Compound & Space group & Case & Theory & Remark & Result \\
\hline
Zn4NiP7 & P1 & middle pair & r²SCAN & - & lattice parameter a 7.186 Å; b 7.567 Å; unit cell dimension c 8.824 Å; shortest Ni–Ni distance 2.988 Å \\
ZrTeSe4 & P2/m & nanosheet, 2 monolayers & HSE06+D3 & - & valence band maximum below the vacuum level 5.92 eV \\
Mn4ZnGaC2 & P-6m2 & neutral carbon vacancy, supercell size: 32 atoms & HSE06 & - & DOS within ~0.4 eV of E_F 0.274 states/eV per atom; spin polarization around the Fermi energy -13.89 %; total magnetic moment per cell 46.98 μB; largest on-site spin moment 3.368 μB \\
PbGe3O8 & P2 & - & GGA-PBEsol & doubtful & average ε_∞ 6.007; direction-averaged n(0) 2.451 \\